Simulation summary

Calculations on trigonal bismuth sulfide BiS [P-3m1, trigonal] with r2SCAN+rVV10 yield an average Bader charge of Bi of 0.91 e and an average Bader charge of S of -0.91 e.
Calculations on tetragonal Sc-Ti-Co compound ScTi2Co3 [P4/mmm, tetragonal] with r2SCAN yield a first-neighbor distance r(Ti–Co) of 2.54 Å and a first-neighbor distance r(Sc–Co) of 2.76 Å.